ordered Sr0.875Ca0.125 in #225; MACE-MPA-0 (machine-learned potential); energy of mixing from Sr and Ca in the Fm-3m structure 8.592 meV/atom; Poisson's ratio (Hill average) 0.279; longitudinal speed of sound in a polycrystal 2.985 km/s; transverse speed of sound in a polycrystal 1.652 km/s; elastic Debye temperature 145.5 K
ordered Sr0.625Ca0.375 in #139; PBEsol (remark: doubtful: it includes the strain energy of another functional's geometry); energy of mixing from Sr and Ca in the Fm-3m structure 17.47 meV/atom